Calculated properties

Crystal & Space group & System & Functional & Remark & Result & experiment \\
\hline
monoclinic Ga$_3$AsP$_2$ & P2$_1$, No. 4 & substitutional tin impurity at the gallium site (Sn$_{Ga}$) (site 2 of 3), 1 in 12 & PBEsol & - & a-axis length 3.976 Å; b lattice parameter 6.403 Å; c-axis lattice parameter 10.31 Å; mean distance between the dopant and its 4 nearest neighbours 2.558 Å; relative change in volume per atom 2.747 % & - \\
trigonal Sn$_2$SbGaTe$_5$ & P3m1, No. 156 & - & optB86b-vdW & - & DOS near E$_F$ (about ±0.4 eV) 0.423 states/eV per atom & - \\
orthorhombic ordered Mg$_{0.875}$Zn$_{0.125}$O & Cmmm, No. 65 & substitutional gold impurity at the magnesium site (Au$_{Mg}$) (site 3 of 3), 7.14% Au & LDA & - & total spin magnetic moment of the cell 1 μB; maximum site-projected spin moment 0.475 μB & - \\
tungsten(IV) selenide & - & substitutional niobium impurity at the tungsten site (Nb$_{W}$) in a sheet, 25% Nb & PBE & - & vacuum work function 5.30 eV & - \\
rhombohedral lithium selenogallate & R3m, No. 160 & - & PBE & - & formation energy from the elements -0.82 eV/atom & - \\
delafossite YCuO$_2$ & R$\bar{3}$m, No. 166 & (11$\bar{2}$0)-oriented surface, 5.3 Å film & revPBE & - & calculated VBM–CBM gap 1.64 eV & bulk YCuO2 (phase not stated): optical gap = 3.5 eV \\
Zr3CN2 & P-3m1 & neutral C vacancy, 24-atom cell, from the pure elements & PET-OMat-S (machine-learned potential) & - & E$_f$ 1.65 eV & - \\
tetragonal TiBrCl & P4/nmm, No. 129 & (1 0 0)-oriented surface, 6.9 Å film & PBE & - & calculated VBM–CBM gap 0.60 eV & - \\
InAs & Pa-3 & (001) surface, 3.8 Å film & PBEsol & doubtful: it includes the strain energy of another functional's geometry & surface formation energy 0.34 J m⁻² & InAs (F-43m): surface energy = 0.43 J/m² (single crystal, (110) face, indentation) \\
trigonal ordered In$_{0.5}$Ga$_{0.5}$S$_{0.25}$Te$_{0.75}$ & P3m1, No. 156 & - & SevenNet-l3i5+D3(BJ) (machine-learned potential) & - & formation energy from the elements -0.37 eV/atom & - \\
trisilicon tetranitride & - & thin (0001)-oriented layer, about 7 Å thick & PBE+D3(BJ) & - & E$_{vac}$ − E$_{VBM}$ 5.77 eV & - \\
cubic NiRu$_3$Si$_8$ & Pm$\bar{3}$m, No. 221 & - & r2SCAN & - & DOS near E$_F$ (about ±0.4 eV) 0.429 states/eV per atom & - \\